Simulation summary

PbSc₂Se₄ (Cmcm, orthorhombic) by r2SCAN+rVV10 → shear modulus μ 30 GPa, elastic modulus (E) 79 GPa